Simulation summary

crystal	symmetry	theory	result
trigonal CdNpTiO6	P-31c	r²SCAN	formation energy from the elements -2.7 eV/atom
monoclinic (C3H5ON2)(NO3)	Cc	r²SCAN+rVV10	stiffness coefficient c44 7.7 GPa; stiffness coefficient c55 6.8 GPa; stiffness coefficient c66 13.2 GPa; stiffness coefficient c15 0.0 GPa; stiffness coefficient c25 -0.2 GPa; stiffness coefficient c35 3.9 GPa
monoclinic NaLi3CrSbO6	C2	r²SCAN+U	me* 0.73 mₑ
monoclinic Hf3O3N2	Cm	GW (G0W0@r²SCAN)	calculated VBM–CBM gap 4.9 eV
monoclinic CaY5Se6	C2/m	r²SCAN	unscreened plasma energy of the conduction electrons 4.49 eV; minimum unscreened plasma energy over polarizations 4.07 eV; energy of the lowest plasmon mode 2.48 eV; above-plasmon transparency window width 0.00 eV; LSPR quality factor −ε′/ε″ (λ = 633 nm) 2.4; opaque-surface solar absorptance α_sol 34 %
orthorhombic SrGe2O5	Cmce	r²SCAN	calculated VBM–CBM gap 3.0 eV
SrPdAgGa2	I-4m2	r²SCAN	average net Bader charge per Sr atom 1.43 e; average net Bader charge per Pd atom -0.81 e; average net Bader charge per Ag atom -0.54 e; average net Bader charge per Ga atom -0.04 e
triclinic Pu2Cl8F	P-1	r²SCAN+rVV10	electron occupation of the 2p subshell per fluorine atom 5.5; centroid of the occupied F 2p PDOS (E_VBM = 0) -4.14 eV
In3Sn3Se8	R-3m	r²SCAN+rVV10	interband part of Im ε(ω) at a photon energy of 3 eV 9.1; interband part of Im ε(ω) at a photon energy of 5 eV 12
Cu2AuF6	C2/c	r²SCAN+U	average QTAIM atomic volume of Cu 10.9 Å^3; average QTAIM atomic volume of Au 19.4 Å^3; average QTAIM atomic volume of F 14.1 Å^3
orthorhombic RhPd3Sn2	Pmc21	r²SCAN	formation energy from the elements -0.5 eV/atom
orthorhombic La2In3	Fdd2	r²SCAN	density of electronic states at εF 0.85 per eV per atom
CaCo2Mn4O12	P1	r²SCAN+U+rVV10	Mn–O nearest-neighbor distance 1.87 Å; Co–O nearest-neighbor distance 1.89 Å; Ca–O nearest-neighbor distance 2.35 Å
rhombohedral Sr2Mg2Al15	R-3m	r²SCAN	average net Bader charge per Sr atom 1.30 e; average net Bader charge per Mg atom 1.52 e; average net Bader charge per Al atom -0.37 e
rhombohedral K3AuSe2	R-3c	r²SCAN+rVV10	electric field gradient Vzz at K 1.33 ×10²¹ V/m²; EFG asymmetry (K) 0.35; size of the K NMR quadrupolar coupling CQ 1.93 MHz; maximum potassium nuclear quadrupole resonance (NQR) frequency 0.987 MHz; electric field gradient Vzz at Se 23.3 ×10²¹ V/m²; EFG asymmetry (Se) 0.00
AgPO3	P21/c	r²SCAN with spin–orbit coupling	r2SCAN gap with SOC 2.41 eV
monoclinic SrAg2FeF8	P2/m	r²SCAN+U	Fe–F nearest-neighbor distance 1.95 Å; Ag–F nearest-neighbor distance 2.25 Å; Sr–F nearest-neighbor distance 2.43 Å
hexagonal Sc3CoRu2Sn3	P-62m	r²SCAN with spin–orbit coupling	orbital contribution to the Co magnetic moment with spins oriented along the c axis 0.043 μB; orbital contribution to the Ru magnetic moment with spins oriented along the c axis 0.002 μB; local orbital moment on Co for spin quantisation along the a axis 0.064 μB; local orbital moment on Ru for spin quantisation along the a axis 0.001 μB
tetragonal CsNaHgSe	P4/nmm	HSE	calculated lowest direct bandgap 0.88 eV; calculated band gap including spin-orbit coupling 0.19 eV; calculated lowest direct energy gap with spin–orbit effects 0.76 eV
monoclinic Sr2CaPbBr8	P2/m	r²SCAN+rVV10	hole effective mass along a direction 15° from [101] 0.84 mₑ; hole eff. mass (b direction) 0.90 mₑ; hole effective mass along a direction 18° from [10−1] 2.7 mₑ
tetragonal W4Cr5	I4/mmm	r²SCAN	resistivity × MFP, worst axis 24.2 ×10⁻¹⁶ Ω m²
orthorhombic Ca2CoNi2As3	Immm	r²SCAN	electron occupation of the 4p subshell per arsenic atom 4.1; arsenic 4p band centre (filled states only, Fermi level at zero) -3.91 eV
orthorhombic Ru3CuAl4	Pmmm	r²SCAN	average QTAIM atomic volume of Ru 22.9 Å^3; average QTAIM atomic volume of Cu 15.3 Å^3; average QTAIM atomic volume of Al 5.3 Å^3
trigonal RhGeSbO6	P-31c	r²SCAN	shear modulus of elasticity 119 GPa; E 302 GPa; Poisson's ratio 0.27; ρ 6.95 g/cc; bulk modulus (K) 208 GPa; universal elastic anisotropy (AU) 0.43
Ag5Bi	Cmmm	r²SCAN	intraband plasma frequency 5.98 eV; r.m.s. Fermi speed 9.93 ×10⁵ m/s; bulk resistivity × electron mean free path 14.2 ×10⁻¹⁶ Ω m²; smallest intraband plasma frequency 5.71 eV; plasma frequency along the direction where it is highest 6.34 eV; ρλ product along the best axis 12.9 ×10⁻¹⁶ Ω m²
orthorhombic TaCrAl	Amm2	r²SCAN	resistivity × MFP, worst axis 40.6 ×10⁻¹⁶ Ω m²
monoclinic K3Mn2PaSe6	C2/m	r²SCAN+rVV10	hole effective mass along a direction 16° from [10−1] 3.6 mₑ; hole eff. mass (b direction) 5.6 mₑ; hole effective mass along a direction 8° from [101] 13 mₑ
monoclinic K3Sm2ErSe6	C2/m	r²SCAN+rVV10	atomic volume 29 Å³ per atom
ThScZn2Ga2	P-3m1	r²SCAN	interband part of Im ε(ω) at a photon energy of 0.5 eV 24; interband part of Im ε(ω) at a photon energy of 0.75 eV 39; interband part of Im ε(ω) at a photon energy of 1 eV 35; interband part of Im ε(ω) at a photon energy of 1.25 eV 32; interband part of Im ε(ω) at a photon energy of 1.5 eV 24; interband part of Im ε(ω) at a photon energy of 2 eV 23
monoclinic FeCo4	C2/m	r²SCAN	shear modulus of elasticity 109 GPa; E 276 GPa; Poisson's ratio 0.27; ρ 8.70 g/cc; bulk modulus (K) 203 GPa; universal elastic anisotropy (AU) 0.98
tetragonal TiFe2Pt9	P4/mmm	r²SCAN	electron occupation of the 3d subshell per titanium atom 2.8; titanium 3d band centre (filled states only, Fermi level at zero) -3.11 eV; electron occupation of the 3d subshell per iron atom 6.3; iron 3d band centre (filled states only, Fermi level at zero) -4.24 eV; electron occupation of the 5d subshell per platinum atom 9.0; platinum 5d band centre (filled states only, Fermi level at zero) -3.74 eV
cubic NbRuRhGa	F-43m	r²SCAN	average net Bader charge per Nb atom 1.36 e; average net Bader charge per Ru atom -0.83 e; average net Bader charge per Rh atom -0.86 e; average net Bader charge per Ga atom 0.33 e